We ran r2SCAN+rVV10 shifted to the HSE06 gap on KCdNpCl6 [P-31c] and found that its onset of direct absorption at 1 per μm is 3.53 eV, its calculated onset above band gap is 0.11 eV, its onset of direct absorption at 10 per μm is 4.25 eV, its direct absorption at 589 nm is 0.00 per μm and its efficiency of an ideal solar cell 0.5 μm thick by direct absorption is 0.8 %.

We ran r2SCAN+rVV10 shifted to the HSE06 gap on C7H2Ag2O6 [#15] and found that its onset of direct absorption at 1 per μm is 3.23 eV, its calculated onset above band gap is 0.16 eV, its onset of direct absorption at 10 per μm is 3.33 eV, its direct absorption at 589 nm is 0.00 per μm and its efficiency of an ideal solar cell 0.5 μm thick by direct absorption is 2.5 %.

When SrSe2F10 [#15] is calculated with r2SCAN+rVV10 shifted to the HSE06 gap, the onset of direct absorption at 1 per μm is 6.54 eV, the calculated onset above band gap is 0.13 eV, the onset of direct absorption at 10 per μm is 6.66 eV, the direct absorption at 589 nm is 0.00 per μm and the efficiency of an ideal solar cell 0.5 μm thick by direct absorption is 0.0 %.

We ran r2SCAN shifted to the HSE06 gap on Li4Dy3BiS8 [#166] (remark: 4f levels left out) and found that its onset of direct absorption at 1 per μm is 3.48 eV, its calculated onset above band gap is 0.68 eV, its onset of direct absorption at 10 per μm is 4.02 eV, its direct absorption at 589 nm is 0.00 per μm and its efficiency of an ideal solar cell 0.5 μm thick by direct absorption is 1.1 %.

When hexagonal RbZnF3 [P63/mmc] is calculated with r2SCAN shifted to the HSE06 gap, the onset of direct absorption at 1 per μm is 7.97 eV, the calculated onset above band gap is 1.23 eV, the onset of direct absorption at 10 per μm is 8.35 eV, the direct absorption at 589 nm is 0.00 per μm and the efficiency of an ideal solar cell 0.5 μm thick by direct absorption is 0.0 %.

When KGd(CO3)F2 [Fddd] is calculated with r2SCAN shifted to the HSE06 gap, the onset of direct absorption at 1 per μm is 6.96 eV, the calculated onset above band gap is 0.13 eV, the onset of direct absorption at 10 per μm is 8.22 eV, the direct absorption at 589 nm is 0.00 per μm and the efficiency of an ideal solar cell 0.5 μm thick by direct absorption is 0.0 %.

When yttrium orthoborate (YBO3) [#2] is calculated with r2SCAN shifted to the HSE06 gap, the onset of direct absorption at 1 per μm is 7.36 eV, the calculated onset above band gap is 0.16 eV, the onset of direct absorption at 10 per μm is 7.78 eV, the direct absorption at 589 nm is 0.00 per μm and the efficiency of an ideal solar cell 0.5 μm thick by direct absorption is 0.0 %.

We ran r2SCAN+rVV10 shifted to the HSE06 gap on CsTl2Zn2Cl7 [R32] and found that its onset of direct absorption at 1 per μm is 4.93 eV, its calculated onset above band gap is 0.19 eV, its onset of direct absorption at 10 per μm is 4.97 eV, its direct absorption at 589 nm is 0.00 per μm and its efficiency of an ideal solar cell 0.5 μm thick by direct absorption is 0.0 %.

When C3H6N10O2 [Pc] is calculated with r2SCAN+rVV10 shifted to the HSE06 gap, the onset of direct absorption at 1 per μm is 3.34 eV, the calculated onset above band gap is 0.00 eV, the onset of direct absorption at 10 per μm is 3.38 eV, the direct absorption at 589 nm is 0.00 per μm and the efficiency of an ideal solar cell 0.5 μm thick by direct absorption is 2.0 %.

We ran r2SCAN shifted to the HSE06 gap + SOC on Fr3Ca2I2Br5 [#139] and found that its onset of direct absorption at 1 per μm is 4.91 eV, its calculated onset above band gap is 0.13 eV, its onset of direct absorption at 10 per μm is 5.52 eV, its direct absorption at 589 nm is 0.00 per μm and its efficiency of an ideal solar cell 0.5 μm thick by direct absorption is 0.0 %.

We ran r2SCAN shifted to the HSE06 gap on SrBiSbO6 [#163] and found that its onset of direct absorption at 1 per μm is 3.66 eV, its calculated onset above band gap is 0.34 eV, its onset of direct absorption at 10 per μm is 4.18 eV, its direct absorption at 589 nm is 0.00 per μm and its efficiency of an ideal solar cell 0.5 μm thick by direct absorption is 0.7 %.

When RbTl4Br5 [#71] is calculated with r2SCAN+rVV10 shifted to the HSE06 gap, the onset of direct absorption at 1 per μm is 3.20 eV, the calculated onset above band gap is 0.04 eV, the onset of direct absorption at 10 per μm is 3.89 eV, the direct absorption at 589 nm is 0.00 per μm and the efficiency of an ideal solar cell 0.5 μm thick by direct absorption is 2.7 %.

We ran r2SCAN shifted to the HSE06 gap on Cs6CdF8 [#148] and found that its onset of direct absorption at 1 per μm is 7.07 eV, its calculated onset above band gap is 0.20 eV, its onset of direct absorption at 10 per μm is 7.96 eV, its direct absorption at 589 nm is 0.00 per μm and its efficiency of an ideal solar cell 0.5 μm thick by direct absorption is 0.0 %.

We ran r2SCAN+U shifted to the HSE06 gap on TlMnMoF6 [#163] and found that its onset of direct absorption at 1 per μm is 4.37 eV, its calculated onset above band gap is 0.34 eV, its onset of direct absorption at 10 per μm is 6.15 eV, its direct absorption at 589 nm is 0.00 per μm and its efficiency of an ideal solar cell 0.5 μm thick by direct absorption is 0.0 %.

When RbU3O9 [#65] is calculated with r2SCAN+U shifted to the HSE06 gap, the onset of direct absorption at 1 per μm is 4.06 eV, the calculated onset above band gap is 1.25 eV, the onset of direct absorption at 10 per μm is 4.20 eV, the direct absorption at 589 nm is 0.00 per μm and the efficiency of an ideal solar cell 0.5 μm thick by direct absorption is 1.1 %.

When alpha-cupric iodate is calculated with r2SCAN shifted to the HSE06 gap, the onset of direct absorption at 1 per μm is 3.75 eV, the calculated onset above band gap is 0.02 eV, the onset of direct absorption at 10 per μm is 4.16 eV, the direct absorption at 589 nm is 0.00 per μm and the efficiency of an ideal solar cell 0.5 μm thick by direct absorption is 0.4 %.

When Ca2BiVO6 [#36] is calculated with r2SCAN shifted to the HSE06 gap, the onset of direct absorption at 1 per μm is 4.22 eV, the calculated onset above band gap is 0.01 eV, the onset of direct absorption at 10 per μm is 5.09 eV, the direct absorption at 589 nm is 0.00 per μm and the efficiency of an ideal solar cell 0.5 μm thick by direct absorption is 0.0 %.

We ran r2SCAN shifted to the HSE06 gap on Cs4Cu3F10 [#5] and found that its onset of direct absorption at 1 per μm is 4.45 eV, its calculated onset above band gap is 0.01 eV, its onset of direct absorption at 10 per μm is 4.53 eV, its direct absorption at 589 nm is 0.00 per μm and its efficiency of an ideal solar cell 0.5 μm thick by direct absorption is 0.0 %.

We ran r2SCAN+rVV10 shifted to the HSE06 gap on K2TlAsCl6 [#146] and found that its onset of direct absorption at 1 per μm is 2.88 eV, its calculated onset above band gap is 0.02 eV, its onset of direct absorption at 10 per μm is 3.38 eV, its direct absorption at 589 nm is 0.00 per μm and its efficiency of an ideal solar cell 0.5 μm thick by direct absorption is 5.9 %.

When glaserite-type tripotassium sodium diselenate is calculated with r2SCAN shifted to the HSE06 gap, the onset of direct absorption at 1 per μm is 6.76 eV, the calculated onset above band gap is 0.80 eV, the onset of direct absorption at 10 per μm is 7.12 eV, the direct absorption at 589 nm is 0.00 per μm and the efficiency of an ideal solar cell 0.5 μm thick by direct absorption is 0.0 %.

We ran r2SCAN+rVV10 shifted to the HSE06 gap on CH7F5N6O2S [P-1] and found that its onset of direct absorption at 1 per μm is 5.13 eV, its calculated onset above band gap is 0.01 eV, its onset of direct absorption at 10 per μm is 5.77 eV, its direct absorption at 589 nm is 0.00 per μm and its efficiency of an ideal solar cell 0.5 μm thick by direct absorption is 0.0 %.

We ran r2SCAN+rVV10 shifted to the HSE06 gap on Na2ReCl6 [R-3] and found that its onset of direct absorption at 1 per μm is 3.18 eV, its calculated onset above band gap is 0.17 eV, its onset of direct absorption at 10 per μm is 3.34 eV, its direct absorption at 589 nm is 0.00 per μm and its efficiency of an ideal solar cell 0.5 μm thick by direct absorption is 2.1 %.

When Na2NpF6 [#5] is calculated with r2SCAN shifted to the HSE06 gap, the onset of direct absorption at 1 per μm is 4.09 eV, the calculated onset above band gap is 0.01 eV, the onset of direct absorption at 10 per μm is 6.55 eV, the direct absorption at 589 nm is 0.00 per μm and the efficiency of an ideal solar cell 0.5 μm thick by direct absorption is 0.0 %.

When Rb2KTiOF5 [I4mm] is calculated with r2SCAN shifted to the HSE06 gap, the onset of direct absorption at 1 per μm is 6.28 eV, the calculated onset above band gap is 0.09 eV, the onset of direct absorption at 10 per μm is 7.03 eV, the direct absorption at 589 nm is 0.00 per μm and the efficiency of an ideal solar cell 0.5 μm thick by direct absorption is 0.0 %.